pristine β-Si3N4(0001), band of the C-C stretch of CH3 bonded to C (mixed with the rock of CH3 bonded to C; the lower in wavenumber of 2 such; one mode per cell) at the reacting site after the step Hf(NEtMe)4 → Hf(NEtMe)3* + NEtMe*, simulation cell of 1.5 nm² / rev-vdW-DF2 (remark: such values missed their lab check in r2SCAN+rVV10; the product may have lower forms) / harmonic wavenumber: 891 cm-1
Ga3≡N• dangling bond near the Al2O3/GaN(0001) interface, 1.1 Å into the GaN from interface 2, the N face, (000-1), of GaN against Al2O3, total charge +1, reaction: among the atoms of N-H + H on an anion, a step that breaks N-H and O-H and forms N-H, Al-O and O-H / r2SCAN (remark: one path at one site in one model; not checked against measurements) / energy of the final state relative to the neutral dangling bond alone, H2 in the gas and a hole at the valence edge of GaN: -4.10 eV
C6H6 adsorbed on Ru/Si-terminated CsCl-type RuSi(110), A = 1.7 nm² / r2SCAN+rVV10//rev-vdW-DF2 (remark: not checked against measurements) / mean adsorption energy per adsorbate (negative if bound) (0.6 per nm²): -0.80 eV / mean adsorption energy per adsorbate (negative if bound) (1.2 per nm²): -0.71 eV
polar dissociation of an isolated AsO2H molecule to AsO2⁺ and H⁻ by electron impact / B2GP-PLYP-D3(BJ)//ωB97X-D3(BJ) (remark: not checked against measurements) / thermochemical threshold energy at 0 K: 12.62 eV
CoAl (space group Pm-3m), free-standing (110) nanofilm (thickness 4.99 nm), number of atomic layers N = 25 / PBEsol (remark: this method missed its lab check on elements' work functions) / work function: 4.95 eV
gaseous HfF4(PMe3), name: tetrafluoro(trimethylphosphine)hafnium / ωB97M-V//ωB97X-D3(BJ) / change in the cation's energy on relaxing from the neutral's geometry: -1.40 eV
reaction TaHF4* + H* → TaF4* + H2* on Al-terminated Al3Ta(110) / harmonic transition-state theory on r2SCAN+rVV10//rev-vdW-DF2 (remark: the same calculation in rev-vdW-DF2 missed its lab check on barriers) / log10 of the forward rate constant in s⁻¹ (200 °C, per site at unit coverages): 5.7 / log10 of the forward rate constant in s⁻¹ (300 °C, per site at unit coverages): 7.0 / log10 of the forward rate constant in s⁻¹ (400 °C, per site at unit coverages): 7.9 / log10 of the backward rate constant in s⁻¹ (300 °C, per site at unit coverages): 5.0
cyclo[CH(SiI2)CHCHCHCH] adsorbed on Ni/Si-terminated NiSi(010) (axes b < a < c) / optB88-vdW//rev-vdW-DF2 (remark: the same calculation in rev-vdW-DF2 missed its lab check; a bond is so stretched that an adsorbate may be little more than its pieces) / formation energy (against HI(g), SiH4(g), CH4(g) and H2(g)): 1.30 eV
amorphous SiO2 surface bearing 4.1 OH groups per nm², reaction [CHO2]* + HfCp(NMe2)3 → NMe2* + [CHO2]Hf(C5H5)(NMe2)2 (HfCp(NMe2)3 = (cyclopentadienyl)tris(dimethylamido)hafnium) at a full inhibitor layer of HCOOH (bound by HCOOH + OH* → CHO2* + H2O; 4.1 per nm²), 1.45 nm² supercell, gas pressure 10 Pa / transition-state theory on ωB97M-V//r2SCAN+rVV10 (remark: not checked against measurements; one patch of a glass that a learned potential made; the slab has a lower form; with estimated vibrations) / Arrhenius activation energy of the reaction from the adsorbed state (250 °C): 1.28 eV / log10 of the rate constant of the reaction from the adsorbed state in s⁻¹ (250 °C): -3.0 / log10 of the reverse rate constant in s⁻¹ (250 °C): 3.0 / log10 of the reaction probability per collision (250 °C): -16.3
free-standing (011) slab of monoclinic (P21/c) HfO2 with 8 cation layers, 3 HCl(ads) per side per cell, cell area 37 Å² / r2SCAN+rVV10 (remark: not checked against measurements) / mean Bader charge of OH bound to 2 cations (at the surface): -0.66 e / mean bond length of OH bound to 3 cations (at the surface): 2.27 Å / mean Bader charge of OH bound to 3 cations (at the surface): -0.70 e
bare h-La2O3(0001) slab, reaction La(HCOO)2* + HCOOH(g) → La(HCOO)3* + H* (on O) at a top La atom (originally bonded to 6 O), cell area 1.20 nm² / rev-vdW-DF2//r2SCAN+rVV10 (remark: not checked against measurements) / reaction energy of the ligand's uptake: -1.87 eV
aqueous cleavage of the Si-O bond of SiF3-OSi(CH3)3 (a cluster model of a silylated oxide or low-k film) by acid hydrolysis with H3O⁺, 3 added explicit waters, c(etchant) = 1 mol/L, along the associative path / r2SCAN-D4/SMD//B3LYP-D4 (remark: this method missed its lab check; the change with temperature is unreliable) / log10 of the Eyring rate per bond in s⁻¹ (80 °C, 1 mol/L of etchant): 0.5 / log10 of the Eyring rate per bond in s⁻¹ (160 °C, 1 mol/L of etchant): 0.7
sulfur ad-atom on a single freestanding sheet of 2H-phase MoTe2 / rev-vdW-DF2 (remark: not checked against measurements) / binding energy of the free neutral atom to the sheet (positive if bound): 2.18 eV
one Ru atom on free-standing pristine monolayer 1H-WSe2, at 4% biaxial tension / HSE06+rVV10 on r2SCAN+rVV10 geometries (remark: the same calculation in r2SCAN+rVV10 missed its lab check) / binding energy (at its deepest site, against the free atom, positive if bound): 2.73 eV / energy relative to the free atom (at the transition state for passing through): -1.71 eV
uncovered (110) face of tungsten, surface W atom (bonded to 10 W, and to C of the adsorbate; level with the adsorbate-free surface's top heavy atom) beside intact adsorbed imidazole, adsorbate coverage of 0.88 per nm² / PBEsol ΔSCF on r2SCAN+rVV10 geometries (remark: its lab check passed, but had no case like this) / core-level W 4f7/2 binding energy (from the Fermi level, calibrated to one measured line): 31.14 eV / core-level W 4f7/2 binding-energy shift (relative to the substrate's own line): -0.25 eV
gas-phase dissociative electron attachment e⁻ + LaCl3(NHMe2) → LaCl2(NHMe2)⁻ + Cl / B2GP-PLYP-D3(BJ)//ωB97X-D3(BJ) (remark: not checked against measurements) / thermochemical threshold energy at 0 K: 4.98 eV